DFT results

- ThFe2 (No. 227): LDA density of states within about 0.2 eV of the Fermi energy 1.587 states/eV per atom, spin polarization near the Fermi level -46.07 %, highest spin moment of any atom 1.360 μ_B
- alpha-Sn: LDA (remark: doubtful) density of states within about 0.2 eV of the Fermi energy 0.062 states/eV per atom
- NiSi (No. 59), under uniaxial strain of +2.4% in the [010] direction, other dimensions fixed: PBEsol density of states within about 0.2 eV of the Fermi energy 0.280 states/eV per atom, average Fermi velocity 5.712 10⁵ m/s, strain energy 4.514 meV per atom, uniaxial stress σ (positive in tension) 5.204 GPa
- MoReSe4 (No. 187): PBE density of states within about 0.2 eV of the Fermi energy 0.544 states/eV per atom
- RhCo2 (C2/m), -3% uniaxial strain along [010]: PBEsol density of states within about 0.2 eV of the Fermi energy 1.457 states/eV per atom, spin polarization near the Fermi level -19.46 %, highest spin moment of any atom 1.700 μ_B, uniaxial stress σ (positive in tension) -11.10 GPa
- rutile RuO2: WC density of states within about 0.2 eV of the Fermi energy 0.545 states/eV per atom
- LuZr (No. 8), -1.6% [010] uniaxial strain: PBEsol density of states within about 0.2 eV of the Fermi energy 1.220 states/eV per atom, strain energy 2.371 meV per atom, uniaxial stress σ (positive in tension) -1.844 GPa
- Co3NiSi4 (No. 146): WC density of states within about 0.2 eV of the Fermi energy 0.400 states/eV per atom
- TiMoS4 (No. 187), (0001) biaxial strain, ε = -3%: PBE+D3(BJ) (remark: doubtful) density of states within about 0.2 eV of the Fermi energy 0.164 states/eV per atom
- LaZnTl (No. 194): LDA density of states within about 0.2 eV of the Fermi energy 0.637 states/eV per atom
- Hf2Nb3N5 (P-6m2): PW91 density of states within about 0.2 eV of the Fermi energy 0.346 states/eV per atom
- PtCu5Al2 (No. 166): PBE density of states within about 0.2 eV of the Fermi energy 0.270 states/eV per atom
- PdSb (No. 216): LDA (VWN) density of states within about 0.2 eV of the Fermi energy 0.736 states/eV per atom
- YSb2 (No. 191): revTPSS (remark: doubtful) density of states within about 0.2 eV of the Fermi energy 0.763 states/eV per atom, average Fermi velocity 5.943 10⁵ m/s
- W2N (No. 164), lattice fixed to that of Ta2N: PBE density of states within about 0.2 eV of the Fermi energy 0.793 states/eV per atom, average Fermi velocity 5.588 10⁵ m/s
- Ag2CuSn (No. 25): PBE density of states within about 0.2 eV of the Fermi energy 0.274 states/eV per atom
- CuSe (P4/nmm), -2.25% uniaxial strain along [100]: LDA density of states within about 0.2 eV of the Fermi energy 0.659 states/eV per atom, average Fermi velocity 4.831 10⁵ m/s
- Ta2WMoP4 (No. 25), +0.5% [100] uniaxial strain: PBEsol density of states within about 0.2 eV of the Fermi energy 0.431 states/eV per atom, strain energy 0.272 meV per atom, uniaxial stress σ (positive in tension) 1.192 GPa
- 1T-PdSe2, at 3 gigapascals: r²SCAN density of states within about 0.2 eV of the Fermi energy 0.395 states/eV per atom
- PdZnAl4 (I422), +2.4% biaxial strain in the (100) plane: AM05 density of states within about 0.2 eV of the Fermi energy 0.357 states/eV per atom
- SnCuO2 (P4mm): PBE+D3 density of states within about 0.2 eV of the Fermi energy 0.419 states/eV per atom, average Fermi velocity 3.388 10⁵ m/s
- L10 NiCu, (001) biaxial strain, ε = -0.8%: PBE (remark: doubtful) density of states within about 0.2 eV of the Fermi energy 1.117 states/eV per atom
- Ga4N3As (No. 25): LDA density of states within about 0.2 eV of the Fermi energy 0.088 states/eV per atom
- Ce3Ga (No. 221), at 2 gigapascals: PBE density of states within about 0.2 eV of the Fermi energy 2.830 states/eV per atom, average Fermi velocity 1.243 10⁵ m/s